Calculated properties

Mo2FeKO8 in C2/c by r2SCAN+U → n(O 2p) per atom summed over filled states 4.8, occupied O 2p band center relative to the valence band maximum -1.89 eV
VNbMnO6 in Pca21 by r2SCAN+U → n(Mn 3d) per atom summed over filled states 5.1, occupied Mn 3d band center relative to the valence band maximum -2.45 eV, n(Nb 4d) per atom summed over filled states 2.5, occupied Nb 4d band center relative to the valence band maximum -4.91 eV, n(V 3d) per atom summed over filled states 2.8, occupied V 3d band center relative to the valence band maximum -4.38 eV